{"compound": "Al9 Cu2 Pt4", "space_group": "P-1, No. 2", "system": "neutral Al antisite on the Cu site, 30-atom host supercell", "method": "PBEsol", "DOS near EF (about ±0.4 eV) [states/eV per atom]": 0.225}
{"compound": "Ga2 Hf5 Sb1", "space_group": "Fmmm, No. 69", "method": "rev-vdW-DF2", "DOS near EF (about ±0.4 eV) [states/eV per atom]": 1.003}
{"compound": "Cr1 P8 Ti1", "space_group": "C2, No. 5", "method": "PBEsol+SOC", "DOS near EF (about ±0.4 eV) [states/eV per atom]": 0.407, "maximum site-projected spin moment [μ_B]": 0.796, "largest single-atom μ_orb (magnitude) [μ_B]": 0.003}
{"compound": "S3 Zr2", "space_group": "C2/m, No. 12", "system": "neutral Zr vacancy defect (site 3 of 3), 30-atom host supercell", "method": "GFN1-xTB (tight binding)", "DOS near EF (about ±0.4 eV) [states/eV per atom]": 2.130}
{"compound": "Al2 Ca2 Ga1", "space_group": "C2/m, No. 12", "system": "neutral Ga antisite on the Al site (9-fold site), 30-atom host supercell", "method": "MGGAC", "DOS near EF (about ±0.4 eV) [states/eV per atom]": 0.373}
{"compound": "T2-phase Ta5B2Ge", "method": "HSE06", "DOS near EF (about ±0.4 eV) [states/eV per atom]": 0.258}
{"compound": "tavorite-type HFeSO5", "space_group": "C2/c", "system": "neutral O vacancy (site 2 of 3), 32-atom cell", "method": "PBEsol", "remark": "not the ground state; doubtful: the moment doesn't fit the electron count, so bands are partly filled on this k-mesh", "DOS near EF (about ±0.4 eV) [states/eV per atom]": 0.332, "spin polarization near EF [%]": -68.18, "total spin magnetic moment of the cell [μ_B]": 19.59, "maximum site-projected spin moment [μ_B]": 3.898}
{"compound": "Ag3 Al1 Ca2 Sn4", "space_group": "C222, No. 21", "system": "Sn-site Zn (site 3 of 3), 1 in every 12 substituted", "method": "PBEsol", "DOS near EF (about ±0.4 eV) [states/eV per atom]": 0.272}
{"compound": "vanadium aluminium carbide MAX phase", "space_group": "P63/mmc, No. 194", "system": "Al-site Cu, dopant: Cu, 25%", "method": "SG4", "DOS near EF (about ±0.4 eV) [states/eV per atom]": 0.581}
{"compound": "SrRhAl4Si2", "space_group": "P4/mmm", "system": "Tl substituting for Al, 1 in 16", "method": "r2SCAN+SOC", "DOS near EF (about ±0.4 eV) [states/eV per atom]": 0.228}
{"compound": "In2 Ti1 Zn1", "space_group": "P4/mmm, No. 123", "system": "Zn-site Ga, 1 in every 8 substituted", "method": "optB88-vdW", "DOS near EF (about ±0.4 eV) [states/eV per atom]": 0.451}
{"compound": "S2 Sn1 Te2 Zr1", "space_group": "P3m1, No. 156", "system": "Sn-site Bi (next to 6 S), 1 in every 8 substituted", "method": "HSE06+D3(BJ)", "DOS near EF (about ±0.4 eV) [states/eV per atom]": 0.185}